At the DFT (r2SCAN) level, orthorhombic CsZnVO4 (cesium zinc vanadium oxide) in No. 33 shows a net magnetic moment of 0.0 μB/atom.
At the DFT-PBEsol level, tetragonal intermetallic Rh4Pt2AuBe3 in No. 99 shows a density of 13.84 g/cm³ and a states at Fermi level of 1.07 per eV per atom.
At the r2SCAN+rVV10 level, trigonal NiInAsO6 in No. 163 shows a volume of 10 Å³/atom.
At the DFT-PBE level, a (110)-oriented surface of orthorhombic NiB (nickel boride) in No. 63 (NM calculation) shows a surface energy of 1.9 J/m2.
At the DFT (r2SCAN) level, cubic intermetallic FeCo2Ni in No. 225 shows a density of 8.70 g/cm³, an energy above competing phases of 99 meV/atom, a cohesive energy of 4.72 eV/atom and a states at Fermi level of 0.68 per eV per atom.
At the DFT (r2SCAN) level, trigonal RbAlP2O6Cl2 in No. 164 shows an electronic permittivity by r2SCAN of 2.36.
According to r2SCAN+rVV10, a rhombohedral Rh(HF2)3(10-11) slab in No. 148 has a surface energy of 0.4 J/m2.
At the r2SCAN+D4 level, monoclinic Hf2N2IBr in No. 11 shows a density of 8.16 g/cm³ and an energy above competing phases of 23 meV/atom.
According to r2SCAN+rVV10, monoclinic W2Se3S in No. 11 has a density of 8.77 g/cm³, an energy above competing phases of 4 meV/atom and a cohesive energy of 5.35 eV/atom.
At the DFT (r2SCAN) level, ThSb in Pm-3m shows a largest atomic moment of 0.36 μB, a magnetisation of 0.14 T, a size of the spin polarisation at Fermi level of 1 % and a lead of parallel spins over the best other order of 25.9 meV per magnetic atom.
At the GW (G0W0 from r2SCAN) level, rhombohedral Be4TeSe3 in No. 160 (start: r²SCAN) shows a calculated band gap of 3.2 eV.
According to DFT (r2SCAN), orthorhombic CrB has a largest atomic moment of 0.59 μB, a magnetisation of 0.00 T, a size of the spin polarisation at Fermi level of 0.0 % and a lead of parallel spins over the best other order of -8 meV per magnetic atom.